Within r2SCAN+rVV10, the (11-20) surface of Cd3InAsS3 (P3m1) is found to have an IP of 5.72 eV.

YThB5 (Pnma) was studied in r2SCAN, where its atomic volume equals 13.0 Å³ per atom.